We ran r²SCAN+rVV10 on Cs2RbInP2 [Ibam] and found that its m$_e$* (DOS) is 0.22 m_0, its conduction band effective density of states N$_c$ at 300 K is 2.6e+18 cm⁻³, its spacing of the two lowest CBs is 0.45 eV, its hole effective mass is 1.5 m_0, its m$_h$* (DOS) is 2.5 m_0 and its valence band effective density of states N$_v$ at 300 K is 1e+20 cm⁻³.
We ran DFT (r2SCAN) on monoclinic IrSiTe [P2$_1$/c] and found that its EFG tensor eigenvalue V$_{zz}$ for Si is -7.15 ×10²¹ V/m², its silicon electric field gradient (EFG) asymmetry parameter is 0.39, its EFG tensor eigenvalue V$_{zz}$ for Te is -10.7 ×10²¹ V/m² and its tellurium electric field gradient (EFG) asymmetry parameter is 0.56.